Simulation summary

We ran HSE06 on Os on the Hf site (Os_Hf) in baddeleyite-type HfO2 (charge -1, spin 1/2, about C1 symmetry, nucleus: O with 3 Hf at 2.13 to 2.24 Å and 1 Os at 2.21 Å, 2.21 Å from the atom with the most spin) and found that its ¹⁷O A_iso is -5.05 MHz, its ¹⁷O anisotropic HFCC A_aniso (A∥ = A_iso + 2A_aniso) is -2.17 MHz, its ¹⁷O quadrupolar coupling constant C_Q is -2.41 MHz, its nuclear quadrupole coupling asymmetry η is 0.30, its Voronoi spin population of the atom is 0.014 electrons and its spin-up minus spin-down p occupation in the atom's PAW sphere is 0.003 electrons.
We ran HSE06 on a N–Cu defect pair (N_O–Cu_i) in α-Al2O3 in #167 (charge -1, spin 1/2, about C1 symmetry, nucleus: O with 4 Al at 1.81 to 2.08 Å and 1 Cu at 2.29 Å, 2.08 Å from the atom with the most spin) (remark: this charge is never the stable one) and found that its ¹⁷O A_iso is -149 MHz, its ¹⁷O anisotropic HFCC A_aniso (A∥ = A_iso + 2A_aniso) is -13.4 MHz, its ¹⁷O quadrupolar coupling constant C_Q is 2.47 MHz, its nuclear quadrupole coupling asymmetry η is 0.62, its Voronoi spin population of the atom is 0.094 electrons and its s-orbital spin population in the atom's PAW sphere is 0.016 electrons.
We ran r2SCAN on HSE06 geometries on a Nb–vacancy defect pair (Nb_Zr–V_O) in monoclinic ZrO2 (charge -2, spin 1/2, on the O site with 4 Zr at a mean 2.21 Å, about C1 symmetry, nucleus: O with 3 Zr at 2.04 to 2.17 Å, 3.55 Å from the atom with the most spin) (remark: in a test radical the isotropic part was over 25% off the all-electron value) and found that its ¹⁷O A_iso is -8.79 MHz and its ¹⁷O anisotropic HFCC A_aniso (A∥ = A_iso + 2A_aniso) is -3.16 MHz.